Simulation summary

Q: What does r²SCAN+rVV10 give for MnP2S6 (No. 5)?
A: The electrons per atom (filled shells, Mn 3d) is 5.3, the band centre from the valence band top (filled shells, Mn 3d) is -3.20 eV, the electrons per atom (filled shells, P 3p) is 2.9, the electrons per atom (filled shells, S 3p) is 4.5 and the band centre from the valence band top (filled shells, S 3p) is -2.66 eV.

Q: What does r²SCAN+U give for PbMoP2O8 (C2/c)?
A: The electrons per atom (filled shells, Pb 6s) is 1.9, the band centre from the valence band top (filled shells, Pb 6s) is -5.80 eV, the electrons per atom (filled shells, Pb 6p) is 0.8, the band centre from the valence band top (filled shells, Pb 6p) is -4.22 eV, the electrons per atom (filled shells, Mo 4d) is 3.7 and the band centre from the valence band top (filled shells, Mo 4d) is -3.84 eV.

Task: estimate the r²SCAN+rVV10 result for Ba6Te3SCl2 (No. 12).
Answer: electrons per atom (filled shells, S 3p) 5.4, band centre from the Fermi level (filled shells, S 3p) -3.98 eV, electrons per atom (filled shells, Cl 3p) 5.8 and band centre from the Fermi level (filled shells, Cl 3p) -6.63 eV

Task: estimate the r²SCAN+rVV10 result for RbRuH2Cl8 (P-1).
Answer: electrons per atom (filled shells, Rb 4p) 6.0, band centre from the valence band top (filled shells, Rb 4p) -8.65 eV, electrons per atom (filled shells, Ru 4d) 6.0, band centre from the valence band top (filled shells, Ru 4d) -3.58 eV, electrons per atom (filled shells, H 1s) 0.4 and band centre from the valence band top (filled shells, H 1s) -5.11 eV

Q: What does DFT-r2SCAN give for Zr5NbFe4 (P4/mmm)?
A: The electrons per atom (filled shells, Zr 4d) is 3.2, the band centre from the Fermi level (filled shells, Zr 4d) is -1.98 eV, the electrons per atom (filled shells, Nb 4d) is 4.3, the band centre from the Fermi level (filled shells, Nb 4d) is -1.52 eV, the electrons per atom (filled shells, Fe 3d) is 6.9 and the band centre from the Fermi level (filled shells, Fe 3d) is -1.59 eV.

Q: What does DFT-r2SCAN give for V3W3Sn2 (No. 155)?
A: The electrons per atom (filled shells, Sn 5p) is 3.0 and the band centre from the Fermi level (filled shells, Sn 5p) is -4.13 eV.

Task: estimate the DFT-r2SCAN result for Sr2Ag(AsO4)2 (C2/m).
Answer: electrons per atom (filled shells, O 2p) 5.0 and band centre from the valence band top (filled shells, O 2p) -2.93 eV

Task: estimate the DFT-r2SCAN result for Hf3RhGe3 (No. 12).
Answer: electrons per atom (filled shells, Ge 4p) 2.9 and band centre from the Fermi level (filled shells, Ge 4p) -3.96 eV

Q: What does r²SCAN+rVV10 give for SeF (No. 1)?
A: The electrons per atom (filled shells, Se 4p) is 3.3, the band centre from the valence band top (filled shells, Se 4p) is -3.01 eV, the electrons per atom (filled shells, F 2p) is 5.3 and the band centre from the valence band top (filled shells, F 2p) is -5.42 eV.

Q: What does DFT-r2SCAN give for Np2Pt2In (P4/mbm)?
A: The electrons per atom (filled shells, In 5s) is 1.1, the band centre from the Fermi level (filled shells, In 5s) is -5.62 eV, the electrons per atom (filled shells, In 5p) is 1.9 and the band centre from the Fermi level (filled shells, In 5p) is -2.47 eV.

Q: What does r²SCAN+rVV10 give for C4H6O2S4 (No. 2)?
A: The electrons per atom (filled shells, S 3p) is 3.9 and the band centre from the valence band top (filled shells, S 3p) is -2.78 eV.

Q: What does r²SCAN+rVV10 give for Hg2AsCl (No. 51)?
A: The electrons per atom (filled shells, Hg 5d) is 9.9, the band centre from the valence band top (filled shells, Hg 5d) is -6.17 eV, the electrons per atom (filled shells, As 4s) is 1.8, the band centre from the valence band top (filled shells, As 4s) is -10.47 eV, the electrons per atom (filled shells, As 4p) is 4.1 and the band centre from the valence band top (filled shells, As 4p) is -2.10 eV.

Task: estimate the DFT-r2SCAN result for NaAg4F5 (No. 87).
Answer: electrons per atom (filled shells, Ag 4d) 9.9, band centre from the valence band top (filled shells, Ag 4d) -1.45 eV, electrons per atom (filled shells, F 2p) 5.7 and band centre from the valence band top (filled shells, F 2p) -3.39 eV

Q: What does DFT-r2SCAN give for LaYFe2Si4 (Pm)?
A: The electrons per atom (filled shells, Fe 3d) is 7.0, the band centre from the Fermi level (filled shells, Fe 3d) is -1.98 eV, the electrons per atom (filled shells, Si 3p) is 2.9 and the band centre from the Fermi level (filled shells, Si 3p) is -3.46 eV.

Task: estimate the DFT-r2SCAN result for BaCe2NpN5 (No. 71).
Answer: electrons per atom (filled shells, Ba 5p) 5.9, band centre from the valence band top (filled shells, Ba 5p) -13.63 eV, electrons per atom (filled shells, Ce 5d) 1.6, band centre from the valence band top (filled shells, Ce 5d) -3.15 eV, electrons per atom (filled shells, Ce 4f) 1.0 and band centre from the valence band top (filled shells, Ce 4f) -1.16 eV

Task: estimate the r²SCAN+rVV10 result for Ba2AlNpTe5 (Cmc21).
Answer: electrons per atom (filled shells, Te 5s) 1.7, band centre from the valence band top (filled shells, Te 5s) -10.56 eV, electrons per atom (filled shells, Te 5p) 4.8 and band centre from the valence band top (filled shells, Te 5p) -2.08 eV

Task: estimate the DFT-r2SCAN result for Ta2Fe5GaB2 (P4/mbm).
Answer: electrons per atom (filled shells, Ta 5d) 3.9, band centre from the Fermi level (filled shells, Ta 5d) -3.04 eV, electrons per atom (filled shells, Fe 3d) 6.9, band centre from the Fermi level (filled shells, Fe 3d) -2.18 eV, electrons per atom (filled shells, Ga 4s) 1.1 and band centre from the Fermi level (filled shells, Ga 4s) -7.55 eV

Task: estimate the r²SCAN+U result for Pu6VO12 (No. 2).
Answer: electrons per atom (filled shells, Pu 6d) 1.3, band centre from the Fermi level (filled shells, Pu 6d) -5.10 eV, electrons per atom (filled shells, Pu 5f) 5.0, band centre from the Fermi level (filled shells, Pu 5f) -1.99 eV, electrons per atom (filled shells, V 3d) 3.1 and band centre from the Fermi level (filled shells, V 3d) -2.76 eV

Task: estimate the DFT-r2SCAN result for Ni2PdSe4 (Fd-3m).
Answer: electrons per atom (filled shells, Ni 3d) 8.6, band centre from the Fermi level (filled shells, Ni 3d) -2.76 eV, electrons per atom (filled shells, Pd 4d) 9.1, band centre from the Fermi level (filled shells, Pd 4d) -3.09 eV, electrons per atom (filled shells, Se 4p) 4.4 and band centre from the Fermi level (filled shells, Se 4p) -4.15 eV

Task: estimate the DFT-r2SCAN result for LiAg5Cl8 (I-4).
Answer: electrons per atom (filled shells, Ag 4d) 9.7, band centre from the Fermi level (filled shells, Ag 4d) -2.58 eV, electrons per atom (filled shells, Cl 3p) 5.6 and band centre from the Fermi level (filled shells, Cl 3p) -2.81 eV

Q: What does DFT-r2SCAN give for α-LaS2 (P21/c)?
A: The electrons per atom (filled shells, La 5d) is 1.8, the electrons per atom (filled shells, La 4f) is 0.2, the band centre from the valence band top (filled shells, La 4f) is -1.88 eV, the electrons per atom (filled shells, S 3p) is 4.5 and the band centre from the valence band top (filled shells, S 3p) is -2.63 eV.

Q: What does r²SCAN+rVV10 give for Zr2BrCl3 (No. 187)?
A: The electrons per atom (filled shells, Zr 4d) is 2.9, the band centre from the valence band top (filled shells, Zr 4d) is -2.98 eV, the electrons per atom (filled shells, Br 4p) is 5.2, the band centre from the valence band top (filled shells, Br 4p) is -5.29 eV, the electrons per atom (filled shells, Cl 3p) is 5.3 and the band centre from the valence band top (filled shells, Cl 3p) is -6.22 eV.

Task: estimate the r²SCAN+rVV10 result for LiTlSnBr4 (No. 11).
Answer: electrons per atom (filled shells, Tl 6s) 2.0, band centre from the valence band top (filled shells, Tl 6s) -3.75 eV, electrons per atom (filled shells, Tl 6p) 0.8, electrons per atom (filled shells, Sn 5s) 1.9, band centre from the valence band top (filled shells, Sn 5s) -4.86 eV and electrons per atom (filled shells, Sn 5p) 1.4

Task: estimate the r²SCAN+U+rVV10 result for Ni(NH3)4(NO2)2 (No. 12).
Answer: electrons per atom (filled shells, Ni 3d) 8.3, band centre from the valence band top (filled shells, Ni 3d) -2.80 eV, electrons per atom (filled shells, O 2p) 4.5, band centre from the valence band top (filled shells, O 2p) -4.44 eV, electrons per atom (filled shells, N 2p) 3.8 and band centre from the valence band top (filled shells, N 2p) -6.17 eV

Q: What does DFT-r2SCAN give for BaPt2GeBi (No. 11)?
A: The electrons per atom (filled shells, Ge 4p) is 3.0, the band centre from the Fermi level (filled shells, Ge 4p) is -3.66 eV, the electrons per atom (filled shells, Bi 6s) is 1.8, the band centre from the Fermi level (filled shells, Bi 6s) is -11.10 eV, the electrons per atom (filled shells, Bi 6p) is 3.4 and the band centre from the Fermi level (filled shells, Bi 6p) is -3.31 eV.

Task: estimate the DFT-r2SCAN result for Zr2CuGeSi3 (No. 63).
Answer: electrons per atom (filled shells, Ge 4p) 2.8, band centre from the Fermi level (filled shells, Ge 4p) -3.53 eV, electrons per atom (filled shells, Si 3p) 2.9 and band centre from the Fermi level (filled shells, Si 3p) -3.44 eV

Q: What does r²SCAN+U give for TlPbCeBr6 (No. 163)?
A: The electrons per atom (filled shells, Ce 5d) is 1.6, the electrons per atom (filled shells, Ce 4f) is 1.2, the band centre from the valence band top (filled shells, Ce 4f) is -0.12 eV, the electrons per atom (filled shells, Br 4p) is 5.4 and the band centre from the valence band top (filled shells, Br 4p) is -2.27 eV.

Task: estimate the r²SCAN+rVV10 result for Ho2NBr3 (No. 12).
Answer: electrons per atom (filled shells, Ho 5d) 1.6, band centre from the valence band top (filled shells, Ho 5d) -2.36 eV, electrons per atom (filled shells, N 2p) 4.1, band centre from the valence band top (filled shells, N 2p) -1.09 eV, electrons per atom (filled shells, Br 4p) 5.3 and band centre from the valence band top (filled shells, Br 4p) -2.65 eV

Q: What does r²SCAN+U give for NaMn(AsO4)(CO3) (No. 4)?
A: The electrons per atom (filled shells, Mn 3d) is 4.8, the band centre from the valence band top (filled shells, Mn 3d) is -3.68 eV, the electrons per atom (filled shells, C 2p) is 1.4, the band centre from the valence band top (filled shells, C 2p) is -5.19 eV, the electrons per atom (filled shells, As 4s) is 0.5 and the band centre from the valence band top (filled shells, As 4s) is -8.77 eV.

Task: estimate the DFT-r2SCAN result for Mg3Au2Zn3 (No. 63).
Answer: electrons per atom (filled shells, Au 5d) 9.8, band centre from the Fermi level (filled shells, Au 5d) -5.20 eV, electrons per atom (filled shells, Zn 3d) 10 and band centre from the Fermi level (filled shells, Zn 3d) -7.61 eV

Q: What does r²SCAN+rVV10 give for Rb3TlTe2 (No. 72)?
A: The electrons per atom (filled shells, Rb 4p) is 6.0, the band centre from the valence band top (filled shells, Rb 4p) is -11.72 eV, the electrons per atom (filled shells, Tl 6s) is 1.9, the band centre from the valence band top (filled shells, Tl 6s) is -5.24 eV, the electrons per atom (filled shells, Tl 6p) is 1.3 and the electrons per atom (filled shells, Te 5s) is 1.8.

Task: estimate the DFT-r2SCAN result for CdCr2SeS3 (No. 44).
Answer: electrons per atom (filled shells, S 3p) 4.8 and band centre from the valence band top (filled shells, S 3p) -2.86 eV